Crystal  Space group  System  Theory  Remark  Result  experiment
rhombohedral ScSbTe3  R3m, no. 160  -  r2SCAN with independent particles and HSE06's gap, where absorption reaches 1 per μm  by direct transitions alone, 0.35 eV above the indirect gap  threshold energy hν for an absorption coefficient of 1 per micron 0.77 eV  -
monoclinic Sr2GeS4  P2_1/m, no. 11  (011) face  r2SCAN  -  surface formation energy 0.32 J/m2  -
triclinic NaPTeO5  P-1, no. 2  -  r2SCAN  -  incompressibility 40 GPa  -
tetragonal CaCu4Al8 intermetallic  I4/mmm, no. 139  -  r2SCAN  -  300 K resistivity of 8-nm-wide square nanowires from r2SCAN, corrected for spin-orbit interaction where applicable 26.1 micro-ohm cm; τ_Drude (300 K, r2SCAN, SOC-corrected where applicable) 22.5 fs; phonon-limited resistivity at 77 K from the Ziman formula (r2SCAN, including any spin-orbit correction) 1.14 micro-ohm cm; plasma frequency (r2SCAN, with any SOC correction) 4.60 eV; relative increase in electron-phonon resistivity with temperature at room temperature in r²SCAN (spin-orbit correction included, if any) 0.392 % per K; r2SCAN electrical resistivity anisotropy ratio (max/min, including any SOC correction) 1.06  -
stannite GaZn2CuSe4  I-42m, no. 121  temperature: 300  Boltzmann equation in PET-MAD, on a structure that the potential relaxed and DFT didn't  -  coherence (tunnelling) conductivity normalised to total κL at room temperature (BTE, MLIP force constants) 1.72 %; MLIP-BTE ratio of four-phonon to total scattering for heat-conducting modes at room temperature 15.0 %; mean free path above which phonons carry half of the heat at room temperature (Boltzmann transport, machine-learned potential) 147.2 nm; a-axis lattice thermal conductivity at room temperature (BTE, machine-learned potential) 8.01 W m⁻¹ K⁻¹; BTE-calculated LTC along the b axis at room temperature using a machine-learning force field (MLFF) 8.01 W m⁻¹ K⁻¹; κL along c at room temperature (MLIP-BTE) 8.26 W m⁻¹ K⁻¹  -
tetragonal Pd5TlP (palladium thallium phosphide)  P4/mmm, no. 123  -  r2SCAN  -  minimum eigenvalue of the electron-phonon resistivity tensor ρe-ph at room temperature 10.25 micro-ohm cm  -
Mg2Hg  Pnma  -  PBEsol  -  modulus of elasticity in shear 18 GPa; Young's modulus (Y) 49 GPa  -
hexagonal V2RuN (vanadium ruthenium nitride)  P6_3/mmc, no. 194  -  r2SCAN  -  ρ 8.10 g/cm3; decomposition energy (negative if stable) 48 meV per atom; atomisation energy per atom 5.91 eV atom⁻¹; Fermi-level density of states 0.57 per eV per atom  -
clinoenstatite-type MgGeO3  -  -  r2SCAN, of the electrons alone, at long wavelengths  -  optical birefringence 0.034; refractive index n 1.780  MgGeO3 (phase not stated): refractive index 1.755 (at 589 nm, middle principal value)
hexagonal LaAg2Zn3 intermetallic  P6/mmm, no. 191  (11-21) face  r2SCAN  -  workfunction 3.55 eV  -
RhSb2  P21/c  -  r2SCAN  -  lattice thermal conductivity along the a axis at room temperature from the Boltzmann transport equation with r2SCAN 15.43 W m⁻¹ K⁻¹; component of the lattice thermal conductivity tensor along b at room temperature (DFT-r2SCAN, BTE) 17.82 W m⁻¹ K⁻¹; c-axis lattice thermal conductivity at room temperature from the Boltzmann transport equation with r2SCAN 17.01 W m⁻¹ K⁻¹; cutoff MFP giving half of the total lattice thermal conductivity at room temperature by the BTE with the r2SCAN meta-GGA 88.7 nm; directionally averaged lattice thermal conductivity κl at room temperature for a monoisotopic composition (Peierls–Boltzmann equation, r2SCAN) 16.19 W m⁻¹ K⁻¹; relative weight of four-phonon processes in the scattering of heat-conducting phonons at room temperature (r2SCAN Boltzmann transport) 4.6 %  -
cubic Sr3CdO4 (strontium cadmium oxide)  Pm-3m, no. 221  -  HSE06  -  calculated lowest direct bandgap 2.13 eV; calculated band-gap energy (incl. SOC) 1.84 eV  -